DFT results

Compound  Symmetry  Method  Remark  Mixing enthalpy with respect to R3m SnP and R3m SiP [meV atom⁻¹]
SnSi5P6  Cm  r²SCAN  doubtful: it includes the strain energy of another functional's geometry  24.78